{"formula": "Ag1 O4 Sr1 V1", "sg": "P2₁/c", "xc": "r2SCAN meta-GGA", "cell volume per atom [Å^3/atom]": 14.3}
{"formula": "Sr2Ir3O8", "sg": "P4132", "xc": "r2SCAN+rVV10", "remark": "the magnetic order is undecided", "magnetic moment per atom [μB/atom]": 0.07}